formula, system, method, remark, "out-of-plane zero-field polarization of the structure at the film center, relative to cubic fluorite [μC/cm2]", electric displacement D at the film center [μC/cm2], out-of-plane strain at the film centre with respect to bulk constrained to the same in-plane lattice [%], mean cation–anion relative polar displacement along the plane normal in the bulk [Å]
a shorted capacitor of polar (Pca21) Hf0.5Zr0.5O2 (111) between Rh(111) electrodes, "6 cation planes thick, ordered alloy, fcc Rh strained to fit the film, abrupt single-domain model, polarization counted from cubic fluorite, with 1/2 O added and 1/2 H added for each outermost cation at its top interface, polarized toward the top interface", r2SCAN+rVV10, not checked against measurements, 36.8, 38.1, -0.1, 0.17